Simulation summary

Q: What does r2SCAN+U give for BiWO2 [R-3m]?
A: The electric field gradient (EFG) V_zz at oxygen nuclei is 0.74 ×10²¹ V/m², the O quadrupolar asymmetry parameter η_Q is 0.57, the O quadrupolar coupling magnitude is 0.455 MHz and the highest nuclear quadrupole resonance frequency of oxygen is 0.129 MHz.